According to vdW-DF-C09, MnMoBr5 in C2/c, #15 has a computed bandgap of 0.63 eV. At the DFT-HSE06 level, Al5P2AsSb2 in Imm2, #44 (P = 3 GPa) shows a computed bandgap of 1.50 eV. At the DFT-r2SCAN level, Ni2PdAsTe in P21/m, #11 shows a formation energy per atom of -0.30 eV/atom. According to SCAN0, C14H24CoN2O15P4 in C2/c, #15 (remark: doubtful: the run may have ended in a false, metastable or unconverged electronic or spin state) has a magnetic moment per atom of 0.02 μB/atom. At the WC level, La2AlTe in R-3m shows a computed bandgap of 0.00 eV. At the DFT-r2SCAN level, MoSi in P213, #198 shows a Poisson's ratio (Voigt–Reuss–Hill average) of 0.269, a longitudinal sound velocity v_l (polycrystalline) of 7.352 km/s, a speed of sound (shear waves, polycrystal) of 4.136 km/s and a θ_D from the mean sound velocity of 563.6 K. At the DFT-PBEsol level, Ba3LaAg4 in P4/mmm shows a formation energy per atom of -0.20 eV/atom. At the DFT-HSE06 level, Ta5C3P2 in R-3m, #166 (-3% [0001] uniaxial strain) shows a computed bandgap of 0.00 eV.